Computed values

* (0001) surface of β-Si3N4 bearing 6.0 NH2 and 6.0 NH per square nanometer, band of the Si-N stretch of NH2 bonded to Si (mixed with the motion of the slab's own bonds; 7 modes per cell) at the reacting site before the step N-H* + MoCl5 → N-MoCl4* + HCl, A_cell = 1.5 nm²: r2SCAN+rVV10 (remark: such values missed their lab check in r2SCAN+rVV10) harmonic vibrational frequency of the band's lowest mode 824 cm-1, harmonic frequency ω of the band's highest-frequency mode 851 cm-1, harmonic wavenumber for polarization perpendicular to the surface 851 cm-1, harmonic frequency ω as probed by a surface-parallel IR field 831 cm-1
* low-cristobalite SiO2(101) (single-silanol coverage: 4.9 nm⁻²), band of the antisymmetric C-H stretch of CH3 bonded to N (the higher in wavenumber of 2 such; 9 modes per cell) at the reacting site after the step Zn-O-H* + Hf(NMe2)4 → Zn-O-Hf(NMe2)3* + HNMe2 (earlier: ZnMe2 binds at O-H and loses Me as CH4, then H2O replaces the grafted group's Me with OH, releasing CH4), A_cell = 1.6 nm²: r2SCAN+rVV10 (remark: such values missed their lab check in r2SCAN+rVV10; the product may have lower forms) harmonic vibrational frequency of the band's lowest mode 2995 cm-1, harmonic frequency ω of the band's highest-frequency mode 3087 cm-1